{"formula": "In5AlAs6", "sg": "P31m, No. 157", "case": "neutral As vacancy defect (v_As) (site 3 of 3), 36-atom supercell", "xc": "BLYP", "theoretical largest eigenvalue gap in the neighborhood of the Fermi level [eV]": 0.310, "theoretical ε(lowest unoccupied) − ε(highest occupied) [eV]": 0.000}
{"formula": "Pd4AgSn(100) surface", "sg": "C2/m, No. 12", "case": "16.8-Å-thick slab", "xc": "HSE06", "average DOS within approximately ±0.2 eV of the Fermi level [states/eV per atom]": 0.324}
{"formula": "Ta7W5", "sg": "Cmmm, No. 65", "case": "Ti-on-W substitution (Ti_W) (next to 7 Ta and 7 W), 1-in-10 replacement", "xc": "r²SCAN", "unit-cell parameter a [angstrom]": 6.495, "lattice constant b [angstrom]": 19.55, "unit-cell parameter c [angstrom]": 3.225, "doped-site bond distance d_avg, averaged over the 14 nearest neighbours [angstrom]": 2.990, "per-atom volume change ΔV/V_0 [%]": 0.289}
{"formula": "In8P3As5", "sg": "P3m1, No. 156", "xc": "r²SCAN", "unit-cell parameter a [angstrom]": 4.256, "unit-cell parameter c [angstrom]": 27.98}
{"formula": "CsAu2P", "sg": "Cmcm, No. 63", "xc": "MACE-MPA-0+D3(BJ) (machine-learned potential)", "average volume per atom [Å^3/atom]": 31.5}
{"formula": "Cs2IrCl4Br2", "sg": "I4/mmm", "case": "(100) surface, 14.8 Å film", "xc": "r²SCAN", "E_surf [J/m2]": 0.13}
{"formula": "IrPdGe2", "sg": "Pmn21", "case": "(100) surface, 3.6 Å film", "xc": "r2SCAN+SOC", "vacuum work function [eV]": 4.84}
{"formula": "BrI", "sg": "Cmcm, No. 63", "xc": "DD-PBE0", "theoretical band gap E_g [eV]": 1.90}